First-principles data

Calculations on a single Cr adatom on suspended graphene with one C vacancy, biaxially stretched by 2% (in its adsorbed configuration) with r2SCAN+rVV10 yield a Q_B(Cr) of 1.21 e, a Hirshfeld moment on Cr of 2.39 μ_B, a net spin moment of 2 μ_B and a shortest Cr–C distance d_min of 1.86 angstrom.